Calculated properties

According to PBEsol, Ba3CaF8O6W2 (P1, no. 1) (remark: doubtful: the cell and its end members may not have kept one structure) has an enthalpy of mixing ΔH_mix from the Cc end members Ba2WO3F4 and Ca2WO3F4 of 8.733 meV per atom.

According to CAM-B3LYP, BaCaF4O3W (Cc, no. 9) (remark: doubtful: it includes the strain energy of another functional's geometry) has an enthalpy of mixing ΔH_mix from the Cc end members Ba2WO3F4 and Ca2WO3F4 of -15.53 meV per atom.